r²SCAN run on wurtzite AlN, Sc at the Al position adjacent to Sc at the Al position, q = 0 (remark: such values missed their lab check, which had only other elements) finished: average change in aluminum 2p binding energy from its perfect-crystal value for 2 atoms 2.7 Å from the defect center (initial-state approximation) = -0.11 eV, initial-state Al 2p core-level binding energy shift relative to the pristine crystal for an atom 3.8 Å from the defect center = 0.16 eV, initial-state Al 2p core-level binding energy shift relative to the pristine crystal for an atom 4.1 Å from the defect center = -0.08 eV, average change in aluminum 2p binding energy from its perfect-crystal value for 2 atoms 4.4 Å from the defect center (initial-state approximation) = 0.01 eV, initial-state Al 2p core-level binding energy shift relative to the pristine crystal for an atom 6.2 Å from the defect center = 0.24 eV